PO* → O* + P* on Rh(100) by RPBE//rev-vdW-DF2 -> forward activation barrier from the adsorbed reactant 1.78 eV
decomposition of adsorbed Ir(CH2CHCH)(CO)3 to adsorbed Ir(CO)3 and adsorbed CH2CHCH on the Ir(100) surface by r²SCAN+rVV10//rev-vdW-DF2 (remark: the same calculation in rev-vdW-DF2 missed its lab check) -> forward activation barrier from the adsorbed reactant 0.13 eV
chd(ads) → cyclo[CH2CHCHCHCHCH](ads) + H(ads) on F-precovered Mo(110) (10.7 F per nm²), 1.12 nm² cell, chd: 1,3-cyclohexadiene by r²SCAN+rVV10//rev-vdW-DF2 (remark: the same calculation in rev-vdW-DF2 missed its lab check on clean surfaces' barriers; the layer rearranges into a higher form than its reference, and a lower one may exist; the layer has a lower arrangement that the search missed) -> forward activation barrier from the adsorbed reactant 0.24 eV
dissociation of Ru(acac)3* into Ru(acac)2* and acac* on Ru(10-15) with 10.6 preadsorbed B atoms per nm², 1.69 nm² cell, acac: acetylacetonate by r²SCAN+rVV10//rev-vdW-DF2 (remark: the same calculation in rev-vdW-DF2 missed its lab check on clean surfaces' barriers; the surface itself rearranges; the program warned about an electronic state; the search may have missed a lower arrangement of the layer; DFT didn't follow the whole path) -> forward activation barrier from the adsorbed reactant 0.71 eV
surface reaction CNH2_ads → NH2_ads + C_ads at the Co/Si-terminated (110) surface of CoSi2 by r²SCAN+rVV10//rev-vdW-DF2 (remark: the same calculation in rev-vdW-DF2 missed its lab check) -> forward activation barrier from the adsorbed reactant 1.38 eV